Task: estimate the DFT (r2SCAN) result for Pt2CuGa (space group P4/mmm, No. 123) (remark: metallic, and in good metals electrons carry most of the heat).
Answer: bulk over shear modulus 2.73, longitudinal sound speed 4.51 km/s, transverse sound speed 2.24 km/s, mean sound speed 2.51 km/s, Debye temperature 311 K and minimum lattice thermal conductivity 0.86 W/(m K)

Q: What does r2SCAN+rVV10 give for EuAl2Cl8 (space group P2/c, No. 13)?
A: The bulk over shear modulus is 2.45, the longitudinal sound speed is 2.97 km/s, the transverse sound speed is 1.53 km/s, the mean sound speed is 1.71 km/s, the Debye temperature is 170 K and the minimum lattice thermal conductivity is 0.37 W/(m K).

Q: What does DFT (r2SCAN) give for MoNi7 (space group P-6m2, No. 187) (remark: metallic, and in good metals electrons carry most of the heat)?
A: The bulk over shear modulus is 2.68, the longitudinal sound speed is 6.08 km/s, the transverse sound speed is 3.04 km/s, the mean sound speed is 3.41 km/s, the Debye temperature is 456 K and the minimum lattice thermal conductivity is 1.4 W/(m K).

Task: estimate the DFT (r2SCAN) result for YFeBN (space group P4/nmm) (remark: metallic, and in good metals electrons carry most of the heat).
Answer: bulk over shear modulus 1.68, longitudinal sound speed 7.06 km/s, transverse sound speed 4.07 km/s, mean sound speed 4.52 km/s, Debye temperature 595 K and minimum lattice thermal conductivity 1.7 W/(m K)

Q: What does DFT (r2SCAN) give for V4GeC2P (space group P-6m2, No. 187) (remark: metallic, and in good metals electrons carry most of the heat)?
A: The bulk over shear modulus is 1.75, the longitudinal sound speed is 7.90 km/s, the transverse sound speed is 4.50 km/s, the mean sound speed is 5.00 km/s, the Debye temperature is 662 K and the minimum lattice thermal conductivity is 1.9 W/(m K).

Task: estimate the DFT (r2SCAN) result for CsNi2S3 (space group P-3m1).
Answer: bulk over shear modulus 1.90, longitudinal sound speed 3.77 km/s, transverse sound speed 2.10 km/s, mean sound speed 2.33 km/s, Debye temperature 244 K and minimum lattice thermal conductivity 0.55 W/(m K)

Task: estimate the DFT (r2SCAN) result for SrMg2 (space group Fd-3m, No. 227) (remark: metallic, and in good metals electrons carry most of the heat).
Answer: bulk over shear modulus 1.58, longitudinal sound speed 4.55 km/s, transverse sound speed 2.67 km/s, mean sound speed 2.96 km/s, Debye temperature 279 K and minimum lattice thermal conductivity 0.55 W/(m K)

Task: estimate the r2SCAN+rVV10 result for Gd(NO3)3 (space group P2_1/c, No. 14).
Answer: bulk over shear modulus 1.93, longitudinal sound speed 3.58 km/s, transverse sound speed 1.98 km/s, mean sound speed 2.21 km/s, Debye temperature 284 K and minimum lattice thermal conductivity 0.78 W/(m K)

Task: estimate the r2SCAN+rVV10 result for TlNdTe2 (space group R-3m, No. 166).
Answer: bulk over shear modulus 1.67, longitudinal sound speed 2.96 km/s, transverse sound speed 1.71 km/s, mean sound speed 1.90 km/s, Debye temperature 172 K and minimum lattice thermal conductivity 0.33 W/(m K)

Q: What does DFT (r2SCAN) give for Th3Pt4 (space group R-3, No. 148) (remark: metallic, and in good metals electrons carry most of the heat)?
A: The bulk over shear modulus is 4.82, the longitudinal sound speed is 3.36 km/s, the transverse sound speed is 1.35 km/s, the mean sound speed is 1.53 km/s, the Debye temperature is 161 K and the minimum lattice thermal conductivity is 0.42 W/(m K).

Task: estimate the DFT (r2SCAN) result for Cs3HSe2O8 phase III.
Answer: bulk over shear modulus 2.14, longitudinal sound speed 2.92 km/s, transverse sound speed 1.57 km/s, mean sound speed 1.75 km/s, Debye temperature 193 K and minimum lattice thermal conductivity 0.46 W/(m K)

Task: estimate the DFT (r2SCAN) result for VGa3 (space group I4/mmm, No. 139) (remark: metallic, and in good metals electrons carry most of the heat).
Answer: bulk over shear modulus 1.42, longitudinal sound speed 5.80 km/s, transverse sound speed 3.50 km/s, mean sound speed 3.87 km/s, Debye temperature 473 K and minimum lattice thermal conductivity 1.2 W/(m K)

Q: What does DFT (r2SCAN) give for La3BeInS7 (space group P63)?
A: The bulk over shear modulus is 1.79, the longitudinal sound speed is 4.57 km/s, the transverse sound speed is 2.59 km/s, the mean sound speed is 2.88 km/s, the Debye temperature is 300 K and the minimum lattice thermal conductivity is 0.66 W/(m K).

Task: estimate the DFT (r2SCAN) result for Pd4PtAu3 (space group I4/mmm, No. 139) (remark: metallic, and in good metals electrons carry most of the heat).
Answer: bulk over shear modulus 4.05, longitudinal sound speed 3.90 km/s, transverse sound speed 1.68 km/s, mean sound speed 1.90 km/s, Debye temperature 225 K and minimum lattice thermal conductivity 0.64 W/(m K)

Q: What does r2SCAN+rVV10 give for TiSn6F16 (space group C2/c)?
A: The bulk over shear modulus is 1.82, the longitudinal sound speed is 2.95 km/s, the transverse sound speed is 1.66 km/s, the mean sound speed is 1.85 km/s, the Debye temperature is 219 K and the minimum lattice thermal conductivity is 0.55 W/(m K).

Task: estimate the r2SCAN+U result for Rb3Ni2PaO6 (space group C2/m).
Answer: bulk over shear modulus 2.13, longitudinal sound speed 4.86 km/s, transverse sound speed 2.61 km/s, mean sound speed 2.91 km/s, Debye temperature 353 K and minimum lattice thermal conductivity 0.93 W/(m K)

Q: What does r2SCAN+U give for GaCrGeO6 (space group P4_2nm, No. 102)?
A: The bulk over shear modulus is 1.92, the longitudinal sound speed is 8.42 km/s, the transverse sound speed is 4.67 km/s, the mean sound speed is 5.20 km/s, the Debye temperature is 731 K and the minimum lattice thermal conductivity is 2.2 W/(m K).

Q: What does DFT (r2SCAN) give for α-BaZr(PO4)2 (space group C2/m, No. 12)?
A: The bulk over shear modulus is 1.70, the longitudinal sound speed is 5.33 km/s, the transverse sound speed is 3.06 km/s, the mean sound speed is 3.40 km/s, the Debye temperature is 410 K and the minimum lattice thermal conductivity is 1.0 W/(m K).

Task: estimate the DFT (r2SCAN) result for Ca6Zn5Si (space group Cmmm, No. 65) (remark: metallic, and in good metals electrons carry most of the heat).
Answer: bulk over shear modulus 1.45, longitudinal sound speed 4.69 km/s, transverse sound speed 2.81 km/s, mean sound speed 3.11 km/s, Debye temperature 321 K and minimum lattice thermal conductivity 0.69 W/(m K)

Task: estimate the DFT (r2SCAN) result for TiFeRh4Zn2 (space group P4/mmm) (remark: metallic, and in good metals electrons carry most of the heat).
Answer: bulk over shear modulus 2.22, longitudinal sound speed 5.83 km/s, transverse sound speed 3.09 km/s, mean sound speed 3.46 km/s, Debye temperature 432 K and minimum lattice thermal conductivity 1.2 W/(m K)

Task: estimate the DFT (r2SCAN) result for LaIrGa2Al4 (space group P4/mmm, No. 123) (remark: metallic, and in good metals electrons carry most of the heat).
Answer: bulk over shear modulus 1.60, longitudinal sound speed 5.40 km/s, transverse sound speed 3.15 km/s, mean sound speed 3.50 km/s, Debye temperature 392 K and minimum lattice thermal conductivity 0.92 W/(m K)

Task: estimate the DFT (r2SCAN) result for MgFeCoP2 (space group I-4m2, No. 119) (remark: metallic, and in good metals electrons carry most of the heat).
Answer: bulk over shear modulus 1.77, longitudinal sound speed 7.48 km/s, transverse sound speed 4.24 km/s, mean sound speed 4.72 km/s, Debye temperature 604 K and minimum lattice thermal conductivity 1.6 W/(m K)

Q: What does DFT (r2SCAN) give for Ti4WIr (space group P-3m1, No. 164) (remark: metallic, and in good metals electrons carry most of the heat)?
A: The bulk over shear modulus is 2.76, the longitudinal sound speed is 5.17 km/s, the transverse sound speed is 2.56 km/s, the mean sound speed is 2.87 km/s, the Debye temperature is 341 K and the minimum lattice thermal conductivity is 0.91 W/(m K).

Q: What does r2SCAN+rVV10 give for C4H12N2O8P2Zn2 (space group P-1, No. 2)?
A: The bulk over shear modulus is 1.74, the longitudinal sound speed is 4.87 km/s, the transverse sound speed is 2.78 km/s, the mean sound speed is 3.08 km/s, the Debye temperature is 448 K and the minimum lattice thermal conductivity is 1.4 W/(m K).